When monoclinic BeO3SrZn (Cc, #9) is calculated with HSE06 hybrid DFT, the calculated bandgap energy is 4.9 eV.
We ran r2SCAN+D4 on monoclinic BiO2SSb (P21/c, #14) and found that its cell volume per atom is 19 A^3/atom.
When filled skutterudite Fe4P12Y is calculated with r2SCAN meta-GGA, the shear modulus of elasticity is 127 GPa and the Young's modulus of elasticity is 303 GPa.
When Nb16N17 (Pmm2) is calculated with r2SCAN meta-GGA, the shear modulus of elasticity is 208 GPa and the Young's modulus of elasticity is 509 GPa.
When orthorhombic AlGe2O8V (Cmmm, #65) is calculated with r2SCAN+rVV10, the shear modulus of elasticity is 139 GPa and the Young's modulus of elasticity is 351 GPa.
We ran r2SCAN meta-GGA on the (001) surface of CoSbS (Pbca) (no spin) and found that its ionization potential (IP) is 5.3 eV.
We ran r2SCAN meta-GGA on the (001) surface plane of orthorhombic BeN2Ti (Pna21, #33) and found that its specific surface energy is 1.7 J/m2.
In the lab, ZnSiP2 (I-42d) shows an electronic permittivity of 9.68 (along c, 300 K, infrared reflectivity). We ran r2SCAN meta-GGA on chalcopyrite zinc silicon phosphide and found that its high-frequency dielectric constant ε∞ (r2SCAN) is 9.49.